[r2SCAN] YPd7Ge2 (I4/mmm): intensity reflection coefficient at 450 nm = 52 %, intensity reflection coefficient at 550 nm = 56 %, intensity reflection coefficient at 633 nm = 53 %, intensity reflection coefficient at 650 nm = 53 %
[r2SCAN+rVV10] Ge2IrTe2Se2 (C2/m): intensity reflection coefficient at 450 nm = 39 %, intensity reflection coefficient at 550 nm = 44 %, intensity reflection coefficient at 633 nm = 38 %, intensity reflection coefficient at 650 nm = 37 %
[r2SCAN] LuFe2 (P63/mmc): intensity reflection coefficient at 450 nm = 54 %, intensity reflection coefficient at 550 nm = 56 %, intensity reflection coefficient at 633 nm = 55 %, intensity reflection coefficient at 650 nm = 55 %
[r2SCAN] Ca2YMgSe4 (P2/m): intensity reflection coefficient at 450 nm = 14 %, intensity reflection coefficient at 550 nm = 11 %, intensity reflection coefficient at 633 nm = 8 %, intensity reflection coefficient at 650 nm = 7 %
[r2SCAN] LaNi2Ga (R-3m): intensity reflection coefficient at 450 nm = 52 %, intensity reflection coefficient at 550 nm = 54 %, intensity reflection coefficient at 633 nm = 57 %, intensity reflection coefficient at 650 nm = 57 %
[r2SCAN] Ta2WBe2 (P4/mbm): intensity reflection coefficient at 450 nm = 48 %, intensity reflection coefficient at 550 nm = 46 %, intensity reflection coefficient at 633 nm = 51 %, intensity reflection coefficient at 650 nm = 53 %
[r2SCAN] Sc5HfRu6 (Immm): intensity reflection coefficient at 450 nm = 40 %, intensity reflection coefficient at 550 nm = 44 %, intensity reflection coefficient at 633 nm = 34 %, intensity reflection coefficient at 650 nm = 32 %
[r2SCAN] CaRu6P4 (P-6m2): intensity reflection coefficient at 450 nm = 47 %, intensity reflection coefficient at 550 nm = 51 %, intensity reflection coefficient at 633 nm = 50 %, intensity reflection coefficient at 650 nm = 50 %
[r2SCAN] RuIr2Ga3 (Cmmm): intensity reflection coefficient at 450 nm = 43 %, intensity reflection coefficient at 550 nm = 43 %, intensity reflection coefficient at 633 nm = 44 %, intensity reflection coefficient at 650 nm = 44 %
[r2SCAN] NiRuZnGe (Pmmm): intensity reflection coefficient at 450 nm = 48 %, intensity reflection coefficient at 550 nm = 53 %, intensity reflection coefficient at 633 nm = 56 %, intensity reflection coefficient at 650 nm = 56 %
[r2SCAN] Al4Si (I4/m): intensity reflection coefficient at 450 nm = 89 %, intensity reflection coefficient at 550 nm = 88 %, intensity reflection coefficient at 633 nm = 87 %, intensity reflection coefficient at 650 nm = 86 %
[r2SCAN] ScFe4P2 (P42/mnm): intensity reflection coefficient at 450 nm = 50 %, intensity reflection coefficient at 550 nm = 47 %, intensity reflection coefficient at 633 nm = 53 %, intensity reflection coefficient at 650 nm = 54 %
[r2SCAN+rVV10] BaRuSi (Cmcm): intensity reflection coefficient at 450 nm = 38 %, intensity reflection coefficient at 550 nm = 34 %, intensity reflection coefficient at 633 nm = 31 %, intensity reflection coefficient at 650 nm = 31 %
[r2SCAN] TaFeIr2 (P4/mmm): intensity reflection coefficient at 450 nm = 58 %, intensity reflection coefficient at 550 nm = 54 %, intensity reflection coefficient at 633 nm = 53 %, intensity reflection coefficient at 650 nm = 53 %
[r2SCAN] Lu4NiGa12 (Im-3m): intensity reflection coefficient at 450 nm = 65 %, intensity reflection coefficient at 550 nm = 65 %, intensity reflection coefficient at 633 nm = 64 %, intensity reflection coefficient at 650 nm = 64 %
[r2SCAN] LaAu3Ga4 (P4/mmm): intensity reflection coefficient at 450 nm = 59 %, intensity reflection coefficient at 550 nm = 62 %, intensity reflection coefficient at 633 nm = 54 %, intensity reflection coefficient at 650 nm = 55 %
[r2SCAN] LaCoGaN (P4/nmm): intensity reflection coefficient at 450 nm = 37 %, intensity reflection coefficient at 550 nm = 45 %, intensity reflection coefficient at 633 nm = 48 %, intensity reflection coefficient at 650 nm = 49 %
[r2SCAN] CaAg5Ga2 (Immm): intensity reflection coefficient at 450 nm = 61 %, intensity reflection coefficient at 550 nm = 76 %, intensity reflection coefficient at 633 nm = 78 %, intensity reflection coefficient at 650 nm = 78 %
[r2SCAN] Sc3Pd12Al (P4/mmm): intensity reflection coefficient at 450 nm = 69 %, intensity reflection coefficient at 550 nm = 59 %, intensity reflection coefficient at 633 nm = 53 %, intensity reflection coefficient at 650 nm = 52 %
[r2SCAN] La3Pt2Ga3 (Cmcm): intensity reflection coefficient at 450 nm = 40 %, intensity reflection coefficient at 550 nm = 49 %, intensity reflection coefficient at 633 nm = 61 %, intensity reflection coefficient at 650 nm = 62 %
[r2SCAN] La3Al2Si2 (C2/m): intensity reflection coefficient at 450 nm = 49 %, intensity reflection coefficient at 550 nm = 52 %, intensity reflection coefficient at 633 nm = 49 %, intensity reflection coefficient at 650 nm = 50 %
[r2SCAN] Zr2RhPt3Si4 (P-4m2): intensity reflection coefficient at 450 nm = 52 %, intensity reflection coefficient at 550 nm = 52 %, intensity reflection coefficient at 633 nm = 52 %, intensity reflection coefficient at 650 nm = 51 %
[r2SCAN+rVV10] Ba2SrSn2Sb4 (C2/m): intensity reflection coefficient at 450 nm = 46 %, intensity reflection coefficient at 550 nm = 42 %, intensity reflection coefficient at 633 nm = 42 %, intensity reflection coefficient at 650 nm = 41 %
[r2SCAN] In3SnO6 (R-3): intensity reflection coefficient at 450 nm = 5 %, intensity reflection coefficient at 550 nm = 1 %, intensity reflection coefficient at 633 nm = 3 %, intensity reflection coefficient at 650 nm = 6 %